formula, space group, system, functional, energy relative to the C2/m order with 39% unlike pairs [meV/atom]
Sn3S4Se2, C2/m, C2/m order with 50% unlike pairs, PBE+D3(BJ), -1.025